Calculated properties

(2×2)-O/Ru(0001) (0.25 ML, hcp hollow), C atom (bonded to 3 H and Si; C-Si 1.87 Å; one of 3 alike) of intact adsorbed SiMe4, coverage 0.99 per nm² / r2SCAN ΔSCF on r2SCAN+rVV10 geometries (remark: its lab check passed, but had no case like this; the hole is probably overscreened in this small cell) / core-level C 1s binding energy (from the Fermi level, calibrated to one measured line): 283.82 eV
bare RuAl(110), C atom (bonded to 3 H and N; one of 3 alike) of intact adsorbed NMe3, coverage 1.00 per nm² / r2SCAN ΔSCF on r2SCAN+rVV10 geometries (remark: its lab check passed, but had no case like this) / core-level C 1s binding energy (from the Fermi level, calibrated to one measured line): 285.75 eV
bare AlN(10-10), C atom (bonded to H, 2 C and Mg; one of 4 alike) of intact adsorbed MgCp2, coverage 1.08 per nm² / r2SCAN ΔSCF on r2SCAN+rVV10 geometries (remark: its lab check passed, but had no case like this; partly dissociated, with a bond stretched by over 18%) / core-level C 1s binding energy (from the vacuum level of the adsorbate-free surface, calibrated to one measured line): 289.86 eV
uncovered (111) face of rhodium, C atom (bonded to H, C and S, and to Rh of the surface; one of 2 alike) of intact adsorbed thiophene, coverage 1.01 per nm² / RPBE ΔSCF on r2SCAN+rVV10 geometries (remark: its lab check passed, but had no case like this; at best metastable, as a reacted form is lower) / core-level C 1s binding energy (from the Fermi level, calibrated to one measured line): 284.63 eV
bare α-Al2O3(0001), C atom (in C2H5; bonded to 3 H and C) of reacted GaEt3 (split into C4H10Ga (on Al and O) and C2H5 (on Al)), coverage 0.73 per nm² / HSE06 ΔSCF on r2SCAN+rVV10 geometries (remark: its lab check passed, but had no case like this; other products may be lower) / core-level C 1s binding energy (from the vacuum level of the adsorbate-free surface, calibrated to one measured line): 289.13 eV
gaseous diethylamine (HNEt2), C atom (bonded to 3 H and C; one of 2 alike), isolated molecule / PBEsol ΔSCF on r2SCAN+rVV10 geometries / core-level C 1s binding energy (from the vacuum level, calibrated to one measured line): 290.58 eV / core-level C 1s binding-energy shift (relative to C bonded to 4 H in gaseous CH4): -0.26 eV
bare TiN(100) surface, C atom (in C3H9Si; bonded to 3 H and Si; one of 3 alike) of the adsorbed product of the step SiMe3(NMe2) → SiMe3* + NMe2*, coverage 0.86 per nm² / r2SCAN ΔSCF on r2SCAN+rVV10 geometries (remark: its lab check passed, but had no case like this; the product may have lower forms; the hole is probably overscreened in this small cell) / core-level C 1s binding energy (from the Fermi level, calibrated to one measured line): 285.38 eV
dried amorphous SiO2 substrate with exposed, strained silicon sites and 1.4 × 10¹⁴ free OH groups per cm², C atom (bonded to 3 H and C; 2.2 Å above the adsorbate-free surface's top heavy atom) of intact adsorbed iPrOH, coverage 0.69 per nm² / PBEsol ΔSCF on r2SCAN+rVV10 geometries (remark: its lab check passed, but had no case like this; one small patch, and a learned potential made the glass; the surface is metastable, as it has a lower form; at best metastable, as a reacted form is lower) / core-level C 1s binding energy (from the vacuum level of the adsorbate-free surface, calibrated to one measured line): 291.93 eV
bare Si(100), with buckled dimers (p(2×2)), C atom (bonded to O and Co; one of 2 alike) of intact adsorbed Co(CO)3(NO), coverage 0.85 per nm² / PBEsol ΔSCF on r2SCAN+rVV10 geometries (remark: its lab check passed, but had no case like this; less sure, as electrons probably drifted into a level that the hole pulls down) / core-level C 1s binding energy (from the vacuum level of the adsorbate-free surface, calibrated to one measured line): 291.50 eV
gaseous ethane (C2H6), C atom (bonded to 3 H and C; one of 2 alike), isolated molecule / RPBE ΔSCF on r2SCAN+rVV10 geometries / core-level C 1s binding energy (from the vacuum level, calibrated to one measured line): 290.70 eV / core-level C 1s binding-energy shift (relative to C bonded to 4 H in gaseous CH4): -0.14 eV
hydroxylated m-HfO2(-111) slab with 2.3 singly coordinated and 2.3 bridge-bonded OH groups per nm² of surface, C atom (bonded to 3 H and C; one of 3 alike) of intact adsorbed NEt3, coverage 0.76 per nm² / HSE06 ΔSCF on r2SCAN+rVV10 geometries (remark: its lab check passed, but had no case like this) / core-level C 1s binding energy (from the vacuum level of the adsorbate-free surface, calibrated to one measured line): 290.32 eV
a-InGaZnO4 functionalized with OH at 6.9 groups/nm², C atom (in C8H25N4Zr; bonded to 3 H and N; one of 8 alike) of reacted Zr(NMe2)4 (turned into C8H25N4Zr (with H from the slab, on Ga and O)), coverage 0.86 per nm² / HSE06 ΔSCF on r2SCAN+rVV10 geometries (remark: its lab check passed, but had no case like this; one small patch, and a learned potential made the glass; the surface is metastable, as it has a lower form; other products may be lower) / core-level C 1s binding energy (from the vacuum level of the adsorbate-free surface, calibrated to one measured line): 290.44 eV
bare NiAl(110) surface, C atom (bonded to O and S, and to 2 Ni of the surface) of intact adsorbed COS, coverage 1.08 per nm² / PBEsol ΔSCF on r2SCAN+rVV10 geometries (remark: its lab check passed, but had no case like this; at best metastable, as a reacted form is lower) / core-level C 1s binding energy (from the Fermi level, calibrated to one measured line): 285.65 eV
clean C54 TiSi2(001) surface, C atom (bonded to 3 H and C; one of 2 alike) of intact adsorbed ZnEt2, coverage 0.64 per nm² / RPBE ΔSCF on r2SCAN+rVV10 geometries (remark: its lab check passed, but had no case like this; the thin slab distorts; the surface is metastable, as it has a lower form) / core-level C 1s binding energy (from the Fermi level, calibrated to one measured line): 284.98 eV
uncovered (111) face of platinum, C atom (in C8H10O2Ru; bonded to O and Ru, and to Pt of the surface; one of 2 alike) of the adsorbed product of the step Ru(dmbd)(CO)3 → Ru(dmbd)(CO)2* + CO* (dmbd = 2,3-dimethylbutadiene), coverage 0.94 per nm² / r2SCAN ΔSCF on r2SCAN+rVV10 geometries (remark: its lab check passed, but had no case like this; the program warned about the relaxation's electronic state; the product may have lower forms) / core-level C 1s binding energy (from the Fermi level, calibrated to one measured line): 285.81 eV
uncovered (110) face of molybdenum, C atom (in CH3; bonded to 3 H, and to 3 Mo of the surface; one of 2 alike) of reacted InMe3 (split into CH3In (on Mo) and 2 × CH3 (on Mo)), coverage 0.89 per nm² / RPBE ΔSCF on r2SCAN+rVV10 geometries (remark: its lab check passed, but had no case like this; other products may be lower) / core-level C 1s binding energy (from the Fermi level, calibrated to one measured line): 284.25 eV
bare GaN(10-10) surface, C atom (in C5H7O2; bonded to H and 2 C) of reacted acetylacetone (enol) (split into C5H7O2 (on Ga) and H (on N)), coverage 1.01 per nm² / PBEsol ΔSCF on r2SCAN+rVV10 geometries (remark: its lab check passed, but had no case like this; other products may be lower) / core-level C 1s binding energy (from the vacuum level of the adsorbate-free surface, calibrated to one measured line): 289.29 eV
uncovered (111) face of copper, C atom (in C8H8O2Ru; bonded to H, 2 C and Ru; one of 4 alike) of reacted tricarbonyl(1,3-cyclohexadiene)ruthenium (split into C8H8O2Ru (on Cu) and CO (on Cu)), coverage 1.14 per nm² / PBEsol ΔSCF on r2SCAN+rVV10 geometries (remark: its lab check passed, but had no case like this; other products may be lower) / core-level C 1s binding energy (from the Fermi level, calibrated to one measured line): 284.03 eV
gaseous hexamethyldisilazane (SiMe3(NHSiMe3)), C atom (bonded to 3 H and Si; one of 6 alike), isolated molecule / PBEsol ΔSCF on r2SCAN+rVV10 geometries / core-level C 1s binding energy (from the vacuum level, calibrated to one measured line): 289.66 eV / core-level C 1s binding-energy shift (relative to C bonded to 4 H in gaseous CH4): -1.18 eV
gaseous tris(cyclopentadienyl)yttrium (YCp3), C atom (bonded to H, 2 C and Y; one of 15 alike), isolated molecule / HSE06 ΔSCF on r2SCAN+rVV10 geometries (remark: its lab check passed, but lacked some of these elements) / core-level C 1s binding energy (from the vacuum level, calibrated to one measured line): 289.69 eV / core-level C 1s binding-energy shift (relative to C bonded to 4 H in gaseous CH4): -1.16 eV
uncovered (111) face of iridium, C atom (in C14H17Ru; bonded to 2 H and 2 C; one of 2 alike) of the adsorbed product of the step Ru(EtCp)2 → C14H17Ru* + H* (Ru(EtCp)2 dissociates at a C-H bond of an ethyl's CH3), coverage 0.98 per nm² / r2SCAN ΔSCF on r2SCAN+rVV10 geometries (remark: its lab check passed, but had no case like this; the product may have lower forms) / core-level C 1s binding energy (from the Fermi level, calibrated to one measured line): 284.43 eV
gaseous cyclopentadiene (CpH), C atom (bonded to H and 2 C; C-C 1.35 to 1.49 Å; one of 2 alike), isolated molecule / RPBE ΔSCF on r2SCAN+rVV10 geometries / core-level C 1s binding energy (from the vacuum level, calibrated to one measured line): 289.97 eV / core-level C 1s binding-energy shift (relative to C bonded to 4 H in gaseous CH4): -0.87 eV
clean CoSi2(111) surface with Si–Co–Si trilayer termination, C atom (in C2H5Al; bonded to 3 H and C) of reacted AlEt3 (split into C2H5Al (on Co and Si) and 2 × C2H5 (on Si)), coverage 0.91 per nm² / PBEsol ΔSCF on r2SCAN+rVV10 geometries (remark: its lab check passed, but had no case like this; other products may be lower) / core-level C 1s binding energy (from the Fermi level, calibrated to one measured line): 284.38 eV
gaseous tris(methylcyclopentadienyl)scandium (Sc(MeCp)3), C atom (bonded to 3 C and Sc; one of 3 alike), isolated molecule / PBEsol ΔSCF on r2SCAN+rVV10 geometries (remark: its lab check passed, but lacked some of these elements) / core-level C 1s binding energy (from the vacuum level, calibrated to one measured line): 289.83 eV / core-level C 1s binding-energy shift (relative to C bonded to 4 H in gaseous CH4): -1.01 eV
gaseous (tert-butylimido)tris(ethylmethylamido)tantalum (Ta(NtBu)(NEtMe)3), C atom (bonded to 3 H and N; one of 3 alike), isolated molecule / PBEsol ΔSCF on r2SCAN+rVV10 geometries (remark: its lab check passed, but lacked some of these elements) / core-level C 1s binding energy (from the vacuum level, calibrated to one measured line): 290.83 eV / core-level C 1s binding-energy shift (relative to C bonded to 4 H in gaseous CH4): -0.01 eV
pristine NiSi(010) in the Pnma setting with b as the smallest lattice parameter, C atom (bonded to O and 2 C, and to Si of the surface) of intact adsorbed hexafluoroacetylacetone (enol), coverage 0.89 per nm² / r2SCAN ΔSCF on r2SCAN+rVV10 geometries (remark: its lab check passed, but had no case like this; the thin slab distorts; the surface is metastable, as it has a lower form) / core-level C 1s binding energy (from the Fermi level, calibrated to one measured line): 286.53 eV
clean (0001) surface of β-Si3N4, C atom (bonded to H and 2 C, and to N of the surface) of intact adsorbed pyridine, coverage 0.67 per nm² / PBEsol ΔSCF on r2SCAN+rVV10 geometries (remark: its lab check passed, but had no case like this; the surface is metastable, as it has a lower form) / core-level C 1s binding energy (from the vacuum level of the adsorbate-free surface, calibrated to one measured line): 291.64 eV
gaseous bis(1-dimethylamino-2-propoxo)nickel (Ni(dmap)2), C atom (bonded to H, O and 2 C; one of 2 alike), isolated molecule / PBEsol ΔSCF on r2SCAN+rVV10 geometries (remark: its lab check passed, but lacked some of these elements) / core-level C 1s binding energy (from the vacuum level, calibrated to one measured line): 291.07 eV / core-level C 1s binding-energy shift (relative to C bonded to 4 H in gaseous CH4): 0.23 eV
OH-covered 4H-SiC (0001) face (one OH per topmost silicon atom), C atom (in C5H9N2, which has no bond to the surface; bonded to H and 2 N) of reacted 1,3-dimethylimidazol-2-ylidene (turned into C5H9N2 (with H from the slab, with no bond to the surface)), coverage 1.02 per nm² / HSE06 ΔSCF on r2SCAN+rVV10 geometries (remark: an idealized termination; other products may be lower) / core-level C 1s binding energy (from the vacuum level of the adsorbate-free surface, calibrated to one measured line): 292.78 eV / core-level C 1s binding-energy shift (relative to the substrate's own line): 4.93 eV
hydroxylated MgO(111), with 13.1 bridging OH per nm², C atom (bonded to 3 H and Al; one of 2 alike) of intact adsorbed AlMe2Cl, coverage 1.09 per nm² / HSE06 ΔSCF on r2SCAN+rVV10 geometries (remark: its lab check passed, but had no case like this) / core-level C 1s binding energy (from the vacuum level of the adsorbate-free surface, calibrated to one measured line): 286.53 eV
bare cubic TaN(100), distorted, C atom (bonded to 3 H and C) of intact adsorbed acetic acid, coverage 0.65 per nm² / RPBE ΔSCF on r2SCAN+rVV10 geometries (remark: its lab check passed, but had no case like this; the thin slab distorts; the surface is metastable, as it has a lower form; the slab is probably too thin, so it may be 0.4 eV off; at best metastable, as a reacted form is lower) / core-level C 1s binding energy (from the Fermi level, calibrated to one measured line): 285.86 eV